Simulation summary

AM05 run on BiI in F-43m, No. 216 (remark: doubtful: it includes the strain energy of another functional's geometry) finished: E − E(C2/m, form 1) = 893.8 meV atom⁻¹